First-principles data

Calculations on a surface Co atom (bonded to 9 Co, and to N and 3 Si of the adsorbate; level with the adsorbate-free surface's top heavy atom) beside reacted trisilylamine (split into H8NSi3 (on Co) and H (on Co)) on bare Co(0001) (coverage 1.19 per nm²) with r2SCAN+rVV10 (remark: other products may be lower) yield a smallest bond length d(Co–Co) of 2.38 Å, a longest Co–Co bond of 2.53 Å, a Co–N(ads) bond length of 2.23 Å, a distance from Co to the nearest Si atom of the adsorbate of 2.51 Å and a maximum bond length r_max(Co–Si_ads) of 2.66 Å.